Simulation summary

Sr3Sc2O5Te (P4/mmm), P substituting for O (4-fold site), 20% P by WC → calculated widest band gap in the vicinity of the Fermi level 0.464 eV, calculated occupied-unoccupied gap 0.000 eV
tetragonal Pd5HgP (palladium mercury phosphide) (P4/mmm), point defect Au_{Hg}, 1 in 4 by optB88-vdW → density of states N(E) averaged over approximately E_F ± 0.4 eV 0.459 states/eV per atom
orthorhombic TiSbTe(100) surface (Immm), 11.1 Å film by r2SCAN → average nearest-neighbour interatomic distance 2.778 Å, z_max − z_min of the slab's atomic positions 9.999 Å, shortest interatomic contact 2.603 Å
monoclinic Zr2Ti4MoN7 (zirconium titanium molybdenum nitride) (C2/m), (100) facet, 9.6 Å film by PBEsol → calculated band gap 0.00 eV
HfCu4Zn4 (I4/mmm), (100) surface, 8.4 Å film by N12 → E_vac − E_F 4.18 eV
TaWS3Se, point defect P_{S} (site 1 of 3) in a sheet, 1 in 18 by HSE06 (remark: doubtful) → E_vac − E_F 5.73 eV
cubic YbPt2 intermetallic (Fd-3m), point defect V_{Yb}⁰, 24-atom cell by revTPSS → density of states N(E) averaged over approximately E_F ± 0.4 eV 0.538 states/eV per atom
monoclinic zirconium oxide (C2/m), point defect V_{Zr}⁰ (site 2 of 2), 36-atom cell, O-rich by r2SCAN (remark: doubtful: two programs disagree under PBEsol) → formation energy E_f 6.57 eV
A15 Zr3Au, point defect Au_{Zr}⁰, 32-atom cell by PBEsol → density of states N(E) averaged over approximately E_F ± 0.4 eV 0.961 states/eV per atom
Mg3Ru2Ga3 (P-62m) by r2SCAN → density of states N(E) averaged over approximately E_F ± 0.4 eV 0.455 states/eV per atom
Y2MnIr4Si3 (P-4m2) by r2SCAN (remark: not the ground state) → lattice parameter a 4.064 Å, c-axis length 10.18 Å
In5GaP5Sb (Pmm2), neutral P vacancy (site 4 of 5), 24-atom cell by r2SCAN+D3(BJ)-ATM → calculated occupied-unoccupied gap 0.000 eV
rhombohedral Pt2Sn3 intermetallic (R-3c) by mBEEF (remark: doubtful) → density of states N(E) averaged over approximately E_F ± 0.2 eV 0.327 states/eV per atom
orthorhombic nickel germanide(010) surface, 3.4 Å film by vdW-DF-cx → density of states N(E) averaged over approximately E_F ± 0.4 eV 0.729 states/eV per atom
cubic neptunium monoselenide (Fm-3m) by LDA (remark: doubtful: it includes the strain energy of another functional's geometry) → formation energy from the elements -0.67 eV atom⁻¹
cubic IrRhZnGa intermetallic (F-43m), (110) facet, 6.3 Å film by r2SCAN → density of states N(E) averaged over approximately E_F ± 0.2 eV 0.502 states/eV per atom